With PBEsol+U, we obtain for Mg2ZnCdO4 (I-4) (remark: doubtful: it includes the strain energy of another functional's geometry) an energy of mixing from MgCdO2 and MgZnO2 in the I-42d structure of 9.199 meV/atom.